First-principles data

| Crystal | Space group | Case | Method | Remark | Result |
|---|---|---|---|---|---|
| bare Au(100) following bromine adsorption, 3.0 × 10¹⁴ cm⁻² Br added | - | reaction 1/2 Br2(g) → Br(surface), 1.34 nm^2 surface supercell | RPBE//r2SCAN+rVV10 | r2SCAN+rVV10 missed its lab check | mean reaction energy (from zero up to this coverage) -0.77 eV; mean reaction energy (from 0.7 per nm² up to this coverage) -0.76 eV |
| clean Ir(111) | - | intact adsorbed CH3, surface coverage 0.98 nm⁻² | r2SCAN on r2SCAN+rVV10 geometries | - | work function with the adsorbate 5.37 eV |
| Ni GB diffusion in fcc Al (along the Σ3(111)[1-10] STGB) | - | - | r2SCAN | this method missed its lab check | migration barrier of the pair of substitutional Ni and a vacancy on Al sites (along [1-10]) 1.00 eV; migration barrier of the pair of substitutional Ni and a vacancy on Al sites (along [11-2]) 1.00 eV; migration barrier of the Ni interstitial or interstitialcy (along [1-10]) 0.71 eV; migration barrier of the Ni interstitial or interstitialcy (along [11-2]) 0.71 eV |
| amorphous 3:1:1 indium-gallium-zinc oxide | - | O atom (bonded to 4 In at 2.15 to 2.30 Å), quenched sample no. 2, free of defects | r2SCAN with semicore states | such values missed their lab check; a learned potential made the glass | quadrupole coupling C_Q of ¹⁷O 3.63 MHz |
| rock-salt MgO | - | point defect Ti(Mg) | r2SCAN | - | distance from the Ti atom to its nearest neighbour, O (charge 0) 2.17 Å; displacement of the Ti atom from the lattice site (charge 0) 0.00 Å |
| SiOCH model surface of methylated a-SiO2 (2.8 Si-CH3/nm², 1.4 OH/nm²) | - | trimethoxy(phenyl)silane adsorbed, simulation cell cross-section 1.45 nm² | r2SCAN+rVV10 | one patch of a glass that a learned potential made; the slab may have a lower form | shortest distance from the molecule's O to the surface's H 1.76 Å; net Bader charge of the adsorbed molecule 0.05 e |
| a-InGaZnO4 cooled at a rate of 3 × 10¹² K/s | - | Zn atom (with a share of the trapped electrons; neighbours O at 1.97, 1.98 and 1.99 Å; nearest metal In at 2.58 Å; 1.99 Å from the defect) at an O vacancy (charge 0; the missing O was bonded to 1 In, 1 Ga and 1 Zn; nearest metals In at 1.7 Å, Zn at 2.0 Å, Ga at 2.1 Å, Zn at 2.8 Å and Ga at 3.1 Å) | r2SCAN | a learned potential made the glass; it may ionize in a larger cell | gain of s electrons in the atom's sphere (relative to the same atom without the defect) 0.06 |
| gas-phase dissociation SnMe3(tBu) → SnMe2(tBu) + CH3 | - | - | B2GP-PLYP-D3(BJ)//ωB97X-D3(BJ) | not checked against measurements | bond dissociation energy at 0 K 2.91 eV |
| gaseous NbO(NH2)2 | - | name: diamidooxoniobium | ωB97M-V//ωB97X-D3(BJ) | not checked against measurements | vertical ionization energy 7.32 eV; adiabatic ionization energy 7.04 eV; vertical electron affinity 0.52 eV; adiabatic electron affinity 0.63 eV; anion vertical detachment energy 0.65 eV |
| SiGe | F-43m | recoiling Ge atom, bonded to 4 Si, 144-atom cell at 0 K, kicked along [0.17 -1 0.01], 48° from pointing at a bonded neighbour, on a line that passes 1.6 Å from the Si atom 4.3 Å ahead, one trajectory after a recoil of 18.8 eV | PBEsol on r2SCAN geometries | not checked against measurements | potential energy over the perfect crystal's (at the trajectory's highest frame) 12.86 eV |
| bare Cu(111) following fluorine adsorption, 1.5 × 10¹⁴ cm⁻² F added | - | reaction 1/2 F2(g) → F(surface), 0.66 nm^2 surface supercell | RPBE//r2SCAN+rVV10 | r2SCAN+rVV10 missed its lab check | mean reaction energy (from zero up to this coverage) -2.43 eV |
| clean monoclinic WO3(001) | - | reaction MoO2Cl2 → MoO2Cl* + Cl* (dissociative adsorption), periodic surface cell, 1.08 nm² | transition-state theory on HSE06-D3(BJ)//r2SCAN+rVV10 | r2SCAN+rVV10 missed its lab check on barriers | log10 of the rate of crossing the barrier in s⁻¹ (from the gas at 1 Torr, per free site, 200 °C) 3.8; log10 of the rate of crossing the barrier in s⁻¹ (from the gas at 1 Torr, per free site, 300 °C) 3.0; log10 of the rate of crossing the barrier in s⁻¹ (from the gas at 1 Torr, per free site, 400 °C) 2.4; log10 of the rate constant of crossing the barrier in s⁻¹ (from the adsorbed state, 100 °C) 4.9; log10 of the rate constant of crossing the barrier in s⁻¹ (from the adsorbed state, 200 °C) 6.3; log10 of the rate constant of crossing the barrier in s⁻¹ (from the adsorbed state, 300 °C) 7.2 |
| wurtzite ZnO | P63mc | point defect Mn(Zn), net magnetization 3 μB (q = +2), 4 μB (q = +1) | HISS | from an extrapolated curve; such barriers missed their lab check, and real ones can be far lower | classical capture barrier from the configuration-coordinate curves (electron capture at charge +2) 0.56 eV; Marcus capture barrier (electron capture at charge +2) 0.74 eV; Marcus capture barrier (hole capture at charge +1) 0.21 eV |
| gas-phase dissociative ionization e⁻ + HfEtCl → HfEt + Cl⁺ + 2 e⁻ | - | - | r2SCAN-D4//ωB97X-D3(BJ) | not checked against measurements; the spin-orbit correction may lower a closed shell slightly too much | thermochemical threshold energy at 0 K 18.42 eV |
| clean c-TaN(100) with a distorted structure | - | C atom (bonded to 3 F and C; one of 2 alike) of intact adsorbed hexafluoroacetylacetone (enol), surface coverage 0.65 nm⁻² | r2SCAN ΔSCF on r2SCAN+rVV10 geometries | its lab check passed, but had no case like this; the thin slab distorts; the surface is metastable, as it has a lower form; the slab is probably too thin, so it may be 0.4 eV off | core-level C 1s binding energy (from the Fermi level, calibrated to one measured line) 292.35 eV |
| a free-standing (001) film of 2 cation layers cut from polar orthorhombic (Pca21) ZrO2 | - | polar axis c, bare, faces named by its polarization as cut | r2SCAN+rVV10 | not checked against measurements; the film left that phase as it relaxed, and what it became depends on the search | mean bond length of O bound to 2 cations (at the polarization's positive face) 2.02 Å; mean Bader charge of O bound to 2 cations (at the polarization's positive face) -1.28 e; mean bond length of O bound to 3 cations (at the polarization's positive face) 2.09 Å; mean Bader charge of O bound to 3 cations (at the polarization's positive face) -1.32 e |
| the gas-phase dissociation ZnMe(CF3)⁺ → Zn(CF3)⁺ + CH3 | - | - | ωB97M-V//ωB97X-D3(BJ) | not checked against measurements | dissociation energy at 0 K 1.62 eV |
| dissociation of adsorbed CH3NH2 into adsorbed CH3NH and adsorbed H on the Ru/Si-terminated (110) surface of CsCl-type RuSi | - | - | r2SCAN+rVV10//rev-vdW-DF2 | not checked against measurements | reaction energy (each species adsorbed separately) 0.49 eV |
| gaseous SnMe3(NHiPr) | - | - | PBE0-D3(BJ) | - | Sn-C distance (centre to ligand) 2.143 Å; Sn-N distance (centre to ligand) 2.046 Å; intrinsic atomic orbital charge on the central Sn 1.27 e; Bader charge on the central Sn 1.74 e |
| gas-phase reaction Al(NEtMe)3 → Al(NHMe)(NEtMe)2 + C2H4 | - | - | transition-state theory on ωB97M(2)//PBE0-D3(BJ) | not checked against measurements | log10 of the high-pressure rate constant in s⁻¹ (200 °C) -18.2; log10 of the high-pressure rate constant in s⁻¹ (300 °C) -12.7; log10 of the high-pressure rate constant in s⁻¹ (400 °C) -8.8 |
| reaction Al(CH3CH(CH2)CH3)2(EtCp)* → Al(CH3CH(CH2)CH3)(EtCp)* + CH3CH(CH2)CH3* on Al/Co-terminated CoAl(110) | - | - | harmonic transition-state theory on r2SCAN+rVV10//rev-vdW-DF2 | the same calculation in rev-vdW-DF2 missed its lab check on barriers; the program warned about an electronic state; the slab's lower magnetic state isn't used | log10 of the forward rate constant in s⁻¹ (200 °C) 9.6; log10 of the forward rate constant in s⁻¹ (300 °C) 10.1; log10 of the forward rate constant in s⁻¹ (400 °C) 10.5; log10 of the backward rate constant in s⁻¹ (300 °C, per site at unit coverages) 3.9; log10 of the reaction probability per collision from the gas (300 °C) 0.0 |
| O vacancy in amorphous In–Zn–O with a cation ratio In:Zn of 1:5 | - | model 2 (150 atoms/cell) | HSE06 (relaxed in HSE06) | a learned potential made the glass; not checked against measurements; the RPA puts such levels lower in energy | transition level below conduction band (+2/0, between each charge's most stable site) -0.58 eV |
| Y2Ni2Sn | Immm | r2SCAN structure, axes a < b < c | LAK + Boltzmann transport with a constant mean free path | the same calculation in r2SCAN missed its lab check; a component's sign depends on the scattering that is assumed | ordinary weak-field Hall coefficient at 295 K (negative if electron-like) (field along a) -2.08 ×10⁻¹⁰ m³/C; ordinary weak-field Hall coefficient at 295 K (negative if electron-like) (field along b) -2.47 ×10⁻¹⁰ m³/C; ordinary weak-field Hall coefficient at 295 K (negative if electron-like) (field along c) 1.07 ×10⁻¹⁰ m³/C; ordinary weak-field Hall coefficient at 295 K (negative if electron-like) (averaged over directions) -1.16 ×10⁻¹⁰ m³/C |
| Al3Sc | Pm-3m | vacancy-mediated migration of ruthenium, replacing aluminum, with an aluminum-site vacancy as its partner | r2SCAN | - | Bader charge of Ru (in the lowest state) -2.50 e; magnetic moment of Ru (in the lowest state) 0.0 μB; relaxation volume (in the lowest state) -4.0 Å³; shortest Ru-Al distance (in the lowest state) 2.73 Å; shortest Ru-Sc distance (in the lowest state) 2.86 Å |
| clean Ru(0001) | - | Mo atom (in Cl3Mo; bonded to 3 Cl, and to 3 Ru of the surface) of the adsorbed product of the step MoCl4* → MoCl3* + Cl* (earlier: MoCl5 dissociates at its bond to Cl), surface coverage 0.99 nm⁻² | RPBE ΔSCF on r2SCAN+rVV10 geometries | its lab check passed, but had no case like this; its calibration, in a metal, may not carry over; the product may have lower forms; less sure for a transition metal in a compound | core-level Mo 3d5/2 binding energy (from the Fermi level, calibrated to one measured line) 228.17 eV |
| otherwise H-terminated Si(110) | - | band of the torsion of SiH bonded to Si (mixed with the bend of H bonded to two Si; one mode per cell) at the reacting site after the step SiH2CH3* → SiH* + CH4(g) (at two bonded surface atoms (Si-SiH2CH3 and Si-H)), supercell cross-section 1.3 nm² | r2SCAN+rVV10 | not checked against measurements; this method's intensities are noisy on Si and Ge, and weak ones by twofold or more; the product may have lower forms | infrared intensity (per cell, field normal to the surface) 0.9 km/mol |
| B2 PdIn | - | - | PBEsol | not checked against measurements | electron-phonon coupling constant λ 0.547; transport electron-phonon coupling constant λ_tr 0.679; logarithmic average phonon energy ω_log 8.28 meV |
| perovskite SrTiO3:Hf (4 Hf_Ti per 8 f.u.) | - | one quasi-random cell, stress-free, space group Cc, pseudocubic axes a ≤ b ≤ c, single domain at 0 K and fixed strain | PBEsol | the same calculation in r2SCAN+rVV10 missed its lab check; seems to include a switch that may be irreversible; the cell is polar, so this may be a frozen ferroelectric's response; omits the quantum motion that keeps real SrTiO3 non-polar | permittivity between fields of ±1 MV/cm (along a) 138; polarization induced by 1 MV/cm (along a, in the stiffer sense) 5.03 μC/cm²; energy density stored at 1 MV/cm (along a, in the stiffer sense) 2.39 J/cm³; polarization induced by 1 MV/cm (along a, in the softer sense) 19.31 μC/cm²; energy density stored at 1 MV/cm (along a, in the softer sense) 5.70 J/cm³ |
| gas-phase dissociation BMe2(OEt) → BMe(OEt) + CH3 | - | - | ωB97M-V//ωB97X-D3(BJ) | not checked against measurements | bond dissociation energy at 0 K 4.44 eV |
| gaseous WCl3(NH2)⁻ | - | quartet, anion of: amidotrichlorotungsten | ωB97X-D3(BJ) | - | Hirshfeld charge on the W atom 0.27 e; least positive Hirshfeld charge on one Cl atom -0.39 e; most positive Hirshfeld charge on one Cl atom -0.34 e; Hirshfeld charge on the amido ligand -0.16 e; Hirshfeld spin population on the W atom 2.54; lowest Hirshfeld spin population on one Cl atom 0.10 |
| amorphous 1:3:2 indium-gallium-zinc oxide | - | O atom (bonded to 2 Ga and 1 Zn; 2.66 Å from the defect) at an O vacancy (charge 0; the missing O was bonded to 3 Ga; nearest metals Ga at 1.4 Å, Ga at 1.6 Å, Ga at 3.3 Å, Zn at 3.3 Å and Zn at 3.3 Å) | HSE06 on r2SCAN geometries | such values missed their lab check; a learned potential made the glass | quadrupole coupling C_Q of ¹⁷O 5.16 MHz |
| splitting of chemisorbed CH3NCH into adsorbed CH2NCH and a hydrogen adatom on Si-terminated CoSi2(111) | - | - | RPBE//rev-vdW-DF2 | not checked against measurements | reaction energy (each species adsorbed separately) 0.88 eV |